Simulation summary

sodium lanthanum protactinium selenide (Na2La2PaSe6) [C2/m, #12] by r2SCAN+rVV10 -> energy above hull 63 meV/atom, cohesive energy 4.95 eV/atom, density 5.22 g/cm³, formation energy with spin-orbit coupling -1.880 eV/atom
C6H8FeN10O2S2 [C2/c, #15] by r2SCAN+rVV10 -> states at the Fermi level 0.10 per eV per atom
Hf-V-W compound Hf2V3W [R-3m, #166] by r²SCAN -> reflectance (450 nm) 62 %, reflectance (550 nm) 63 %, reflectance (633 nm) 58 %, reflectance (650 nm) 57 %
CaGeN [P4/nmm, #129] by r²SCAN -> bulk modulus 89 GPa
zirconium copper tin carbide (Zr4CuSnC2) [P-6m2, #187] by r²SCAN -> wavelength (dip in reflectance) 480 nm, reflectance (dip in reflectance) 41 %
C5H11N3S [P2_1/c, #14] by r2SCAN+rVV10 -> mean electron effective mass 2.00 m_e
lead magnesium bromide (Pb3MgBr8) [R-3m, #166] by r2SCAN shifted to the HSE06 gap + SOC -> onset of direct absorption at 1 per μm 3.21 eV, calculated onset above band gap 0.04 eV, onset of direct absorption at 10 per μm 3.57 eV, direct absorption at 589 nm 0.00 per μm, efficiency of an ideal solar cell 0.5 μm thick by direct absorption 2.7 %
cesium actinium oxide (CsAcO2) [R-3m, #166] by r²SCAN -> calculated band gap 2.85 eV
CaRh3ZnGa [P-6m2] by r²SCAN -> width of hyperbolic range 0.00 eV, mean interband ε2 from 800 to 2500 nm 51
CoNi4Zn3 [P4/mmm] by r²SCAN -> mean Bader charge (Co) 0.18 e, mean Bader charge (Ni) -0.21 e, mean Bader charge (Zn) 0.22 e
SbAs3Te6 [P2_1/m, #11] by r2SCAN+rVV10 -> shear modulus 8.7 GPa, Young's modulus 23.3 GPa, Poisson ratio 0.34, density 5.90 g/cm³, hydrostatic bulk modulus 22.5 GPa, universal anisotropy index 13
ytterbium palladium germanide (Yb3Pd4Ge4) [Immm, #71] by r²SCAN -> mean Bader basin volume (Yb) 15.5 Å³, mean Bader basin volume (Pd) 19.7 Å³, mean Bader basin volume (Ge) 19.7 Å³